Calculated properties

[ωB97X-D3(BJ)] gaseous Mn(CO)5, name: pentacarbonylmanganese: shortest Mn–C bond length (central atom to ligand) = 1.821 Å, longest Mn(center)–C(ligand) distance = 1.861 Å, θ_min(C–Mn–C) = 89 degrees, ∠(C–Mn–C)_max = 167 degrees
[PBE0-D3(BJ)] gaseous Mn(iPrCp)2 (remark: a ground state's spin is unsure): min. d(Mn-C) (central atom–ligand) = 2.065 Å, longest Mn-C bond length, centre to ligand = 2.160 Å, IAO charge on the central Mn = 0.84 e, QTAIM atomic charge q(Mn) at the central atom = 0.93 e
[PBE0-D3(BJ)] gaseous MnCp(CO)2(PF3): min. d(Mn-C) (central atom–ligand) = 1.772 Å, longest Mn-C bond length, centre to ligand = 2.128 Å, Mn-P internuclear separation (center-ligand) = 2.074 Å, IAO charge on the central Mn = 0.41 e, QTAIM atomic charge q(Mn) at the central atom = 0.81 e
[ωB97X-D3(BJ)] gaseous MnCpF⁺, quintet, cation of: (cyclopentadienyl)fluoromanganese: shortest Mn–C bond length (central atom to ligand) = 2.209 Å, longest Mn(center)–C(ligand) distance = 2.311 Å, interatomic distance d(Mn-F) = 1.750 Å, Cg–Mn–F angle (Cg = Cp ring centroid) = 147 degrees